DFT results

formula  symmetry  functional  atomic volume [Å^3/atom]
Be₂Se₄Si  #82  r2SCAN  20